r²SCAN+rVV10 run on Sc3HgO (space group Pm-3m, #221) finished: magnetization M = 0.00 μB/atom
r2SCAN meta-GGA run on ZrPdGe (space group Pnma, #62) finished: theoretical density = 8.73 g/cc, energy relative to competing phases = -152 meV atom⁻¹, E_coh = 5.50 eV atom⁻¹, DOS at EF = 0.06 per eV per atom
HSE06 hybrid DFT run on Ag2HgSnTe2S2 (space group C2, #5) finished: calculated energy band gap = 0.58 eV
r2SCAN meta-GGA run on Tl3BiTe (space group P2_1/m, #11) finished: calculated energy band gap = 0.00 eV
r2SCAN meta-GGA run on HfCoAl2 (space group Cmcm, #63) finished: lowest antisite pair formation energy = 1.60 eV
r2SCAN meta-GGA run on Cu3Au2 (space group I4/mmm, #139), (103) slab finished: surface energy = 1.30 J m⁻²; vs lab value: Cu0.6Au0.4 (alloy): mean surface energy = 0.93 J/m² (1123 K)
r2SCAN meta-GGA run on ThFeAsN (space group P4/nmm, #129) finished: theoretical density = 8.63 g/cc, energy relative to competing phases = -95 meV atom⁻¹, E_coh = 5.82 eV atom⁻¹
HSE06 hybrid DFT run on corundum-type Mg4Ta2O9 (space group P-3c1, #165) finished: HSE06 Fermi surface complexity factor for electrons = 0.9, me* (HSE06, lightest direction) = 1.02 mₑ, HSE06 electron effective mass along the heaviest direction = 1.69 mₑ, HSE06 minimum direct CB1–CB2 splitting near the CBM = 0.22 eV, assured Nv*K* for electrons (HSE06) = 0.9, assured electron DOS mass mde calculated with the HSE06 hybrid functional = 1.30 mₑ
HSE06 hybrid DFT run on AgAl3As2Te2 (space group P-4m2, #115) finished: calculated energy band gap = 1.56 eV
r²SCAN+rVV10 run on NiAl2S4 (space group P-3m1, #164) finished: exfoliation energy (E_exf) = 15.7 meV/Å², non-dispersion part of the exfoliation energy = 2.54 meV/Å²
r²SCAN+rVV10 run on ScTe3 (space group P2_1/m, #11) finished: theoretical density = 5.94 g/cc, energy relative to competing phases = 99 meV atom⁻¹, E_coh = 3.73 eV atom⁻¹, DOS at EF = 0.29 per eV per atom
r²SCAN+rVV10 run on chalcopyrite CuGaSe2, (110) slab finished: semi-local DFT electron affinity (EA) = 4.48 eV, ionisation energy I at the semilocal level = 5.08 eV; vs lab value: CuGaSe2 (I-42d): electron affinity = 4 eV